Computed values

At the PET-OMat-S (machine-learned potential) level, Al<sub>2</sub>N<sub>5</sub>Sc<sub>3</sub> [Immm] shows a modulus of rigidity (Hill average) of 145.9 GPa and a Hill-averaged Young's modulus of 355.2 GPa.

At the PBE level, AuCrS2 [P-3m1, No. 164] (cell parameters taken from AuCrSe2) shows a net magnetic moment μ of 0.76 μ_B/atom.